crystal, case, functional, remark, log10 of the reaction probability at 250 °C
"Mo (110), bare", "reaction [C4H10O3P]* + Mo(CO)6 → [C4H10O3P]Mo(CO)5* + CO at a full inhibitor layer of butylphosphonic acid (bound by BuPO3H2 → PC4H10O3* + ½ H2; 5.9 per nm²), 1.54 nm² supercell, gas pressure 10 Pa", transition-state theory on rev-vdW-DF2//r²SCAN+rVV10, "not checked against measurements; from a constrained structure, not a true saddle; with estimated vibrations", -65.1
"W (110), bare", "reaction Et2S2 → C2H5S* + C2H5S* (Et2S2 = diethyl disulfide), 1.13 nm² supercell, gas pressure 10 Pa", transition-state theory on rev-vdW-DF2//r²SCAN+rVV10, "this method missed its lab check on sticking probabilities; a lower, reacted state exists; an upper limit; no saddle was found", 0.0
clean TiN(100), "reaction Ru(EtCp)2 → C14H17Ru* + H* (by C-H scission, on the surface's metal atoms; Ru(EtCp)2 = bis(ethylcyclopentadienyl)ruthenium) at a full inhibitor layer of acetic acid (bound by AcOH → C2H3O2* + ½ H2; 5.6 per nm²), less one molecule per cell,, 1.78 nm² supercell, gas pressure 10 Pa", transition-state theory on optB88-vdW//r²SCAN+rVV10, not checked against measurements; its electronic state is in doubt; no saddle was found; the products lie above the transition state; with estimated vibrations, -7.3